Calculated properties

Task: estimate the transition-state theory on rev-vdW-DF2//r2SCAN+rVV10 (no better than guessing on published processes) result for the initial uptake of RuO4 after the inhibitor bis(dimethylamino)dimethylsilane (100 Pa; a full layer wherever it stays) on bare Ru(0001) vs. methylated a-SiO₂ as a SiOCH model (2.8 nm⁻² Si-CH₃, 1.4 nm⁻² OH) (precursor pressure at the surface 10 Pa) (remark: this method missed its lab check on sticking probabilities; first steps on ideal surfaces, not a film's selectivity; one patch of a glass that a learned potential made; the limits are for a further step that takes 1 s or no time; the slab may have a lower form; this approach missed its lab check on selectivity; uptake on Ru(0001) is rough; uptake on SiOCH may be too low).
Answer: lower bound on log10 of the ratio of uptake rates, Ru(0001) to SiOCH, at 150 °C 1.1, lower bound on log10 of the ratio of uptake rates, Ru(0001) to SiOCH, at 250 °C 1.5, lower bound on log10 of the ratio of uptake rates, Ru(0001) to SiOCH, at 350 °C 1.7, upper bound on log10 of the uptake-rate ratio, Ru(0001) to SiOCH, at 150 °C 4.3, upper bound on log10 of the uptake-rate ratio, Ru(0001) to SiOCH, at 250 °C 6.7 and upper bound on log10 of the uptake-rate ratio, Ru(0001) to SiOCH, at 350 °C 8.3